Simulation summary

r²SCAN+rVV10 gives Co3AuSb12 (R-3) a nearest neighbours (Co–Sb) of 2.50 Å and a nearest neighbours (Au–Sb) of 2.73 Å.
r²SCAN+U predicts that K2CuP2O7 (P-421m) has a nearest neighbours (P–O) of 1.49 Å, a nearest neighbours (Cu–O) of 1.93 Å and a nearest neighbours (K–O) of 2.68 Å.
r²SCAN+rVV10 predicts that Tl4TeBrF (P21/m) has a nearest neighbours (Tl–F) of 2.46 Å, a nearest neighbours (Tl–Te) of 3.19 Å and a nearest neighbours (Tl–Br) of 3.32 Å.
r²SCAN+rVV10 predicts that Ca3Th2PuP6 (C2/m) has a nearest neighbours (Pu–P) of 2.83 Å, a nearest neighbours (Th–P) of 2.89 Å and a nearest neighbours (Ca–P) of 2.95 Å.